Computed values

compound	system	theory	remark	min. Al-O bond distance [angstrom]	maximum Al–O bond length [angstrom]	r(Al_surf–Cl_ads) [angstrom]
clean α-Al2O3(0001) surface	surface Al atom (bonded to 3 O, and to Cl of the adsorbate; 0.4 Å above the adsorbate-free surface's top heavy atom) beside reacted Si2Cl6 (split into Cl5Si2 (on Al and O) and Cl (on Al)), surface coverage 0.73 nm⁻²	r2SCAN+rVV10	other products may be lower	1.70	1.84	2.26